PET-OMat-S (machine-learned potential) run on Ga₃Al₃N₄As₂ (Pmm2) finished: heat of formation = -0.51 eV atom⁻¹
MACE-MPA-0 (machine-learned potential) run on SnMgO₂, two-dimensional structure finished: heat of formation = -1.85 eV atom⁻¹
PBE run on SiNb₃C₂N₂ (P6̄m2) finished: heat of formation = -0.35 eV atom⁻¹
PBE run on VNb₂TaSi₄ (Pmm2) finished: heat of formation = -0.32 eV atom⁻¹